Simulation summary

a free-standing (111) film of 5 cation layers cut from polar orthorhombic (Pca21) HfO2, polar axis c, with 3 NH3 taken up on each face per 45 Å² cell; r2SCAN+rVV10 (remark: not checked against measurements); (d_1,2 − d<sub>bulk</sub>)/d<sub>bulk</sub> for cation planes numbered from the +P face -2.2 %; (d_2,3 − d<sub>bulk</sub>)/d<sub>bulk</sub> for cation planes numbered from the +P face 1.0 %; (d_3,4 − d<sub>bulk</sub>)/d<sub>bulk</sub> for cation planes numbered from the +P face 0.7 %; (d_4,5 − d<sub>bulk</sub>)/d<sub>bulk</sub> for cation planes numbered from the +P face -0.1 %